Crystal, Functional, Remark, Result
"rhombohedral PdCoO2(0001)/cubic ZnS(111)B, coincidence cell 2", r2SCAN+rVV10, this method failed a lab check: work of separation, ideal work of separation 2.76 J/m^2
Fm-3m NaI(110) on Pnma MoO3(100), r2SCAN+rVV10, -, ideal work of separation 0.237 J/m^2; shortest nearest-neighbor distance across the interface 2.38 angstrom; interface dipole Δ -0.544 eV
P-3m1 NiTe2(0001) on I-42d CuAlTe2(110), r2SCAN+rVV10, this method failed a lab check: work of separation, ideal work of separation 0.327 J/m^2
Ag(111)/Sn-ended 211 MAX-type Zr2SnC(0001) stack, r2SCAN+rVV10, -, ideal work of separation 1.95 J/m^2; W_adh (upper limit 2 × metal surface energy) 1.95 J/m^2; equilibrium contact angle 54.7 deg; equilibrium interfacial distance d_0 2.49 angstrom
I4/mcm Zr2Si(211) on P63/mmc WS2(0001), r2SCAN+rVV10, this method failed a lab check: work of separation, ideal work of separation 1.05 J/m^2
tetragonal MgF2(101)/rutile CoF2(101), r2SCAN+rVV10, -, ideal work of separation 1.85 J/m^2; shortest nearest-neighbor distance across the interface 1.98 angstrom; interface dipole Δ -0.0975 eV
monoclinic HfO2(10-1)/orthorhombic Zr3N4(100), r2SCAN+rVV10, -, ideal work of separation 2.22 J/m^2; shortest nearest-neighbor distance across the interface 2.08 angstrom; interface dipole Δ -0.101 eV
P4mm BaTiO3(100) on F-43m CdS(110), r2SCAN+rVV10, -, ideal work of separation 0.749 J/m^2; shortest nearest-neighbor distance across the interface 2.39 angstrom; interface dipole Δ -0.663 eV
"F-43m ZnS(110) on Cm AlGa3N4(010) [wurtzite (11-20)], fit 2", r2SCAN+rVV10, -, ideal work of separation 0.695 J/m^2; shortest nearest-neighbor distance across the interface 1.98 angstrom; interface dipole Δ 0.865 eV
tetragonal CuGaS2(110)/monoclinic Ga2Se3(010), r2SCAN+rVV10, -, ideal work of separation 1.19 J/m^2; shortest nearest-neighbor distance across the interface 2.29 angstrom; interface dipole Δ 0.610 eV
Fm-3m SrO(100) on Amm2 BaTiO3(100), r2SCAN+rVV10, -, ideal work of separation 1.15 J/m^2; shortest nearest-neighbor distance across the interface 1.88 angstrom; interface dipole Δ -2.61 eV
Pm-3n V3Si(100) on I4/mmm ZrAl3(001), r2SCAN+rVV10, -, ideal work of separation 3.48 J/m^2; shortest nearest-neighbor distance across the interface 2.44 angstrom; contact potential -0.663 eV
hexagonal TaS2(0001)/B2 HoMg(100), r2SCAN+rVV10, -, ideal work of separation 3.05 J/m^2; shortest nearest-neighbor distance across the interface 2.52 angstrom; contact potential 3.07 eV
rhombohedral LaAlO3(0001)/hexagonal MoS2(0001), r2SCAN+rVV10, -, ideal work of separation 0.367 J/m^2; shortest nearest-neighbor distance across the interface 2.94 angstrom; interface dipole Δ -0.110 eV
fcc Au(100)/cubic ZrRu(100), r2SCAN+rVV10, -, ideal work of separation 3.85 J/m^2; shortest nearest-neighbor distance across the interface 2.76 angstrom; contact potential 0.969 eV
MAX-phase Ti2AlN(0001)/tetragonal SnO(001), r2SCAN+rVV10, this method failed a lab check: work of separation, ideal work of separation 1.79 J/m^2